compound; symmetry; system; theory; remark; result
monoclinic HfO2; P21/c; F on O's site next to Nb on Hf's site, charge 0, spin 1, on the O site with 3 Hf at a mean 2.08 Å, about C1 symmetry, nucleus: Nb with 6 O at 2.09 to 2.27 Å and 1 F at 2.22 Å, part of the defect and with the most spin; hybrid DFT (HSE06); not checked against measurements; "⁹³Nb quadrupolar coupling constant (CQ) -48.1 MHz; asymmetry parameter η 0.04"
monoclinic ZrO2; -; niobium–silicon defect pair (Nb(Zr)–Si(Zr)), charge 0, spin 1/2, about C1 symmetry, nucleus: Nb with 7 O at 2.00 to 2.51 Å, part of the defect and with the most spin; DD-PBE0 on HSE06 geometries; not checked against measurements; ⁹³Nb quadrupolar coupling constant (CQ) 101 MHz